LaAu5S4 (space group P-1) by DFT-r2SCAN → elastic stiffness C45 2.3 GPa, elastic stiffness C46 0.6 GPa, elastic stiffness C56 -9.0 GPa
RhMg4Ca (space group Pmma) by DFT-r2SCAN → elastic stiffness C44 29.1 GPa, elastic stiffness C55 23.2 GPa, elastic stiffness C66 34.5 GPa
Tl2BaMo2O8 (space group R-3m) by DFT-r2SCAN → elastic stiffness C11 48.0 GPa, elastic stiffness C12 37.6 GPa, elastic stiffness C13 32.9 GPa, elastic stiffness C33 82.8 GPa, elastic stiffness C44 9.8 GPa, elastic stiffness C14 3.5 GPa
Al3ZnCu12 (space group P4/mmm) by DFT-r2SCAN → elastic stiffness C11 170 GPa, elastic stiffness C12 138 GPa, elastic stiffness C13 142 GPa, elastic stiffness C33 169 GPa, elastic stiffness C44 96.8 GPa, elastic stiffness C66 93.5 GPa
Ga2AuHf2 (space group P4/mbm) by DFT-r2SCAN → elastic stiffness C11 258 GPa, elastic stiffness C12 94.3 GPa, elastic stiffness C13 94.9 GPa, elastic stiffness C33 214 GPa, elastic stiffness C44 109 GPa, elastic stiffness C66 95.3 GPa
CoV3Zr2 (space group R-3m) by DFT-r2SCAN → elastic stiffness C11 232 GPa, elastic stiffness C12 112 GPa, elastic stiffness C13 140 GPa, elastic stiffness C33 227 GPa, elastic stiffness C44 65.6 GPa, elastic stiffness C14 10.4 GPa
FeGeF6 (space group P-1) by r2SCAN+U → elastic stiffness C24 23.2 GPa, elastic stiffness C25 -6.3 GPa, elastic stiffness C26 -6.0 GPa, elastic stiffness C34 -2.2 GPa, elastic stiffness C35 -0.9 GPa, elastic stiffness C36 1.7 GPa
Cs2IrOCl5 (space group Cmcm) by r2SCAN+rVV10 → elastic stiffness C44 7.2 GPa, elastic stiffness C55 13.2 GPa, elastic stiffness C66 11.2 GPa
AlWCo2 (space group P4/mmm) by DFT-r2SCAN → elastic stiffness C11 329 GPa, elastic stiffness C12 46.2 GPa, elastic stiffness C13 148 GPa, elastic stiffness C33 317 GPa, elastic stiffness C44 182 GPa, elastic stiffness C66 116 GPa
MoW3 (space group P2/m) by DFT-r2SCAN → elastic stiffness C11 497 GPa, elastic stiffness C12 217 GPa, elastic stiffness C13 215 GPa, elastic stiffness C22 506 GPa, elastic stiffness C23 205 GPa, elastic stiffness C33 506 GPa
NbMnMg2N4 (space group P2/m) by DFT-r2SCAN → elastic stiffness C11 433 GPa, elastic stiffness C12 82.2 GPa, elastic stiffness C13 87.3 GPa, elastic stiffness C22 365 GPa, elastic stiffness C23 67.1 GPa, elastic stiffness C33 400 GPa
MoNb5 (space group Cmmm) by DFT-r2SCAN → elastic stiffness C44 8.7 GPa, elastic stiffness C55 6.0 GPa, elastic stiffness C66 67.4 GPa